At the r2SCAN+D3(BJ) level, BiSb3SeTe5 (Cm, monoclinic) shows an atomic volume of 32 A^3/atom.
According to DFT (PBE), NiPdRh4S8 (F-43m) (+1.2% biaxial strain in the (001) plane) has an atomic volume of 17 A^3/atom.